Calculated properties

Compound	System	Theory	Remark	Result
Si(100)-(2×1), with one H on each dimer atom	band of the skeletal bend at Si bonded to C, two O and Si (mixed with the skeletal bend at Si bonded to four Si; the higher in wavenumber of 2 such; one mode per cell) at the reacting site after the step Si-H* + Si(nPr)(OMe)3 → Si-Si(nPr)(OMe)2* + MeOH, 1.2 nm² cell	PBEsol	not checked against measurements; the product may have lower forms; rough, from few k-points	IR band intensity per simulation cell (sum over both field directions parallel to the surface) 18 km/mol
hydroxylated α-Al2O3(0001) surface with 15.3 bridging OH groups per nm²	band of the Si-O stretch of O bonded to two Al and Si (mixed with the skeletal bend at Si bonded to two C, N and O; one mode per cell) at the reacting site after the step O-H* + SiMe2(NMe2)2 → O-SiMe2(NMe2)* + HNMe2, simulation cell of 1.4 nm²	PBEsol	not checked against measurements; the product may have lower forms	infrared intensity per cell for polarization perpendicular to the surface 160 km/mol
β-Si3N4(0001) surface terminated with 6.0 NH2 and 6.0 NH per nm²	band of the bend of NH bonded to two Si (mixed with the antisymmetric Si-N stretch of NH bonded to two Si; the higher in wavenumber of 2 such; one mode per cell) at the reacting site after the step N-H* + MoCl5 → N-MoCl4* + HCl, simulation cell of 1.5 nm²	PBEsol	not checked against measurements; the product may have lower forms	infrared intensity per cell for polarization perpendicular to the surface 16 km/mol
clean Si0.5Ge0.5(001)-2×1	band of the symmetric As-H stretch of AsH2 bonded to Si (one mode per cell) at the reacting site after the step AsH3(g) → AsH2* + H* (at the two atoms of one dimer (bare Si and bare Si)), simulation cell of 2.5 nm²	r2SCAN+rVV10	not checked against measurements; this method's intensities are noisy on Si and Ge, and weak ones by twofold or more; the product may have lower forms	infrared intensity per cell for polarization perpendicular to the surface 0.1 km/mol
amorphous SiO2 with 4.1 OH per nm²	band of the O-H stretch of hydrogen-bonded OH bonded to Si (the higher in wavenumber of 2 such; 2 modes per cell), 1.5 nm² cell	PBEsol	not checked against measurements; one small patch, and a learned potential made the glass; rough, from few k-points	IR band intensity per simulation cell (sum over both field directions parallel to the surface) 1900 km/mol
2×1-reconstructed (100) face of germanium with one hydrogen atom chemisorbed on every dimer atom	band of the Ge-H stretch of GeH bonded to three Ge (one mode per cell) at the reacting site after the step Ge-H* + HfCl4 → Ge-HfCl3* + HCl, simulation cell of 1.3 nm²	r2SCAN+rVV10	not checked against measurements; this method's intensities are noisy on Si and Ge, and weak ones by twofold or more; the product may have lower forms	infrared intensity per cell for polarization perpendicular to the surface 16 km/mol
AlN(10-10), with one NH2 on each top Al and one H on each top N	band of the rock of NH2 bonded to Al (the higher in wavenumber of 2 such; one mode per cell) at the reacting site after the step N-H* + Hf(NMe2)4 → N-Hf(NMe2)3* + HNMe2, 0.9 nm² cell	PBEsol	not checked against measurements; the product may have lower forms; less sure, as it couples to atoms that were held	infrared intensity per cell for polarization perpendicular to the surface 6.1 km/mol
hydroxylated (-111) surface of monoclinic HfO2 with 2.3 terminal OH/nm² and 2.3 bridging OH/nm²	band of the rock of CH3 bonded to N (the 2nd highest in wavenumber of 3 such; one mode per cell) at the reacting site after the step O-H* + SiMe2(NMe2)2 → O-SiMe2(NMe2)* + HNMe2, simulation cell of 1.3 nm²	PBEsol	not checked against measurements; the product may have lower forms	infrared intensity per cell for polarization perpendicular to the surface 0.2 km/mol